DFT results

AgGaSeS [I212121, #24]
functional: DFT-PBE
density: 5.03 g/cm³
energy relative to competing phases: 5 meV atom⁻¹
cohesive energy of the solid: 3.19 eV/atom